First-principles data

crystal	space group	system	functional	remark	formation enthalpy [eV]
cubic Laves phase Ir₂Y	-	neutral Y vacancy defect, 24-atom cell, Y-rich	PET-OMAD-S (machine-learned potential)	-	3.76
ordered GeS₀.₂₅Se₀.₃₇₅Te₀.₃₇₅	Pm, #6	neutral Ge vacancy defect (site 5 of 8), 32-atom cell, from the pure elements	rVV10	-	0.98
B1 LaSe	-	neutral N interstitial, 32-atom cell, La-rich	SevenNet-l3i5 (machine-learned potential)	-	-0.75
B2 RuZr	-	neutral Ru vacancy defect, 32-atom cell, Zr-rich	DFT-PBE	-	0.64
SrZn13	Fm-3c	neutral Sr interstitial, 28-atom cell, Zn-rich	PET-OMAD-S (machine-learned potential)	-	6.78
Nb₂TaN₃	P-62m, #189	neutral Ta vacancy defect, 36-atom cell, from the pure elements	DFT-PBEsol	-	3.86
ZrS₂	-	neutral S vacancy defect in a sheet, 36-atom cell, Zr-rich	DFT-PBEsol	doubtful: it includes the strain energy of another functional's geometry	0.48
GaRhTh	P31m, #157	neutral antisite Th on the Rh sublattice (next to 6 Ga and 3 Th), 27-atom cell, from the pure elements	SevenNet-0 (machine-learned potential)	-	3.13
ordered Sn₀.₁₂₅Ge₀.₇₅Si₀.₁₂₅	P3m1, #156	neutral antisite Ge on the Sn sublattice, 32-atom cell, from the pure elements	TPSS	doubtful: it includes the strain energy of another functional's geometry	-0.48
NbSi₂	P3₂12, #153	neutral antisite Si on the Nb sublattice, 27-atom cell, Nb-rich	RPBE	doubtful: it includes the strain energy of another functional's geometry	5.10
2H-MoSe₂	-	neutral antisite Mo on the Se sublattice, 24-atom cell, Mo-rich	rev-vdW-DF2	-	3.89
In2Ga5AlN8	Pm	neutral N vacancy (site 8 of 8), 32-atom cell, from the pure elements	r2SCAN+D4	doubtful: it includes the strain energy of another functional's geometry	4.33
orthorhombic OsB₂	Pmmn, #59	neutral Os vacancy defect, 24-atom cell, B-rich	PET-OMAD-S (machine-learned potential)	-	2.40
Cu3TeS3Cl	R3m	neutral Te vacancy, 32-atom cell, from the pure elements	DFT-PBEsol	doubtful: it includes the strain energy of another functional's geometry	2.00
K2NaAlF6	Fm-3m	neutral Al vacancy, 40-atom cell, from the pure elements	DFT-PBEsol	-	17.02
HgK₄P₂	R-3m, #166	neutral P vacancy defect, 28-atom cell, from the pure elements	PBE+D3(BJ)	doubtful: it includes the strain energy of another functional's geometry	2.70
AgAuTe₄	P2/c, #13	neutral Te self-interstitial, 24-atom cell, from the pure elements	PBE+D3(BJ)	doubtful: it includes the strain energy of another functional's geometry	0.95
CuLuSrS₃	Cmcm, #63	neutral Cu vacancy defect, 36-atom cell, from the pure elements	PET-OMat-S+D3(BJ) (machine-learned potential)	-	0.43
Cd2SSe	P-4m2	neutral S-on-Se antisite, 32-atom cell, from the pure elements	DFT-r2SCAN	-	-0.13
zinc blende GaAs	-	neutral antisite Ga on the As sublattice, 32-atom cell, Ga-rich	DFT-r2SCAN	doubtful	1.51
AgPS₃	C2/m, #12	neutral P self-interstitial, 30-atom cell, from the pure elements	DFT-PBEsol	-	1.45
Si₄C₃Ge	P-43m, #215	neutral C vacancy defect, 64-atom cell, from the pure elements	AM05	doubtful: it includes the strain energy of another functional's geometry	-0.54
ZnSe	P6422	neutral H interstitial, 24-atom cell, Zn-rich	DFT-PBE	doubtful	1.80
FeCo	C2/m, #12	neutral Fe vacancy defect (next to 6 Co and 2 Fe), 24-atom cell, Co-rich	DFT-PBE	-	1.87
FeCsS₂	Imm2, #44	neutral O interstitial, 32-atom cell, from the pure elements	DFT (LDA)	doubtful: it includes the strain energy of another functional's geometry	-1.25
PdK₂Cl₄	P4/mmm, #123	neutral Cl vacancy defect, 28-atom cell, from the pure elements	DFT-r2SCAN	-	2.56
ordered Mg₀.₁₂₅Cd₀.₃₇₅Zn₀.₅O	P3m1, #156	neutral antisite Mg on the Zn sublattice (site 2 of 2), 32-atom cell, from the pure elements	PBE+D3(BJ)	doubtful: it includes the strain energy of another functional's geometry	-2.24
ordered Mo₀.₅W₀.₅S₁.₅Se₀.₅	P3m1, #156	neutral antisite W on the Mo sublattice (next to 6 S), 36-atom cell, from the pure elements	DFT (LDA)	doubtful: it includes the strain energy of another functional's geometry	0.17
AlTi₆SiC₄	P-6m2, #187	neutral H interstitial, 48-atom cell, from the pure elements	SevenNet-l3i5 (machine-learned potential)	-	-0.05
Al2AsSb	P1	neutral Sb-on-Al antisite (site 2 of 6), 24-atom cell, from the pure elements	DFT-PBE	doubtful	1.84
Ga4Al2N3P3	P3m1	neutral P vacancy (site 2 of 3), 36-atom cell, from the pure elements	PET-OMat-S (machine-learned potential)	-	1.53
FeScO3	R32	neutral O vacancy (next to 2 Fe and 2 Sc), 40-atom cell, from the pure elements	DFT-PBEsol	-	4.39